Computed values

LiH2I in P2_1/m
functional: r²SCAN+D3(BJ)
density: 2.924 g/cc
unit cell dimension a: 4.125 angstrom
lattice parameter b: 4.146 angstrom
interaxial angle β in the conventional cell: 90.77 degrees

ordered AgInSe1.5Te0.5 in C2
functional: r2SCAN
density: 5.699 g/cc
mean nearest-neighbor separation: 2.648 angstrom
unit cell dimension a: 13.56 angstrom
lattice parameter b: 6.208 angstrom
unit-cell parameter c: 6.278 angstrom
interaxial angle β in the conventional cell: 116.8 degrees

LiBSe2 in I-42d
functional: r2SCAN
density: 4.103 g/cc
mean nearest-neighbor separation: 2.194 angstrom
unit cell dimension a: 5.682 angstrom
unit-cell parameter c: 8.809 angstrom
Li-site bond length averaged over the 4 nearest neighbours: 2.543 angstrom

YNi2Zn in P63/mmc
functional: r2SCAN
density: 6.975 g/cc
mean nearest-neighbor separation: 2.501 angstrom
unit cell dimension a: 4.107 angstrom
unit-cell parameter c: 8.856 angstrom
Zn-site bond length averaged over the 6 nearest neighbours: 2.426 angstrom

PbCd5Te6 in R3
functional: PBEsol
density: 5.911 g/cc
mean nearest-neighbor separation: 2.824 angstrom
unit cell dimension a: 8.133 angstrom
unit-cell parameter c: 22.58 angstrom
average distance d_avg from Te to the 4 nearest atoms: 2.865 angstrom

Li6OTe2 in P-3m1
functional: r2SCAN
density: 3.494 g/cc
mean nearest-neighbor separation: 2.140 angstrom
unit cell dimension a: 6.049 angstrom
unit-cell parameter c: 4.692 angstrom
mean distance between the Li site and its first-shell neighbors: 1.920 angstrom

Be4SeO3 in P-43m
functional: r2SCAN
density: 3.691 g/cc
mean nearest-neighbor separation: 1.787 angstrom
unit cell dimension a: 4.186 angstrom
average distance d_avg from Se to the 4 nearest atoms: 2.022 angstrom
average distance d_avg from O to the 4 nearest atoms: 1.754 angstrom

Zr2SnS3Se3 in P3m1
functional: r²SCAN+D3(BJ)
density: 4.851 g/cc
mean nearest-neighbor separation: 2.622 angstrom
unit cell dimension a: 3.724 angstrom
unit-cell parameter c: 18.07 angstrom
Zr-site bond length averaged over the 6 nearest neighbours: 2.651 angstrom

LaYSc2Sb2 in Imma
functional: r2SCAN
density: 5.706 g/cc
mean nearest-neighbor separation: 3.108 angstrom
unit cell dimension a: 6.251 angstrom
lattice parameter b: 6.262 angstrom
unit-cell parameter c: 16.69 angstrom
average distance d_avg from Y to the 5 nearest atoms: 3.234 angstrom

Cr3WCu4Al4 in I4mm
functional: r2SCAN
density: 7.598 g/cc
mean nearest-neighbor separation: 2.489 angstrom
unit cell dimension a: 4.247 angstrom
unit-cell parameter c: 17.01 angstrom
average distance d_avg from Cr to the 14 nearest atoms: 2.723 angstrom
average distance d_avg from W to the 14 nearest atoms: 2.731 angstrom

Pb3MgSnS5 in R3m
functional: HSE06
density: 6.310 g/cc
mean nearest-neighbor separation: 2.865 angstrom
unit cell dimension a: 4.080 angstrom
unit-cell parameter c: 50.65 angstrom
Mg-site bond length averaged over the 6 nearest neighbours: 2.721 angstrom

CaHfPt2Sn in I-4m2
functional: r2SCAN
density: 11.03 g/cc
mean nearest-neighbor separation: 2.782 angstrom
unit cell dimension a: 4.309 angstrom
unit-cell parameter c: 11.80 angstrom
Hf-site bond length averaged over the 8 nearest neighbours: 2.883 angstrom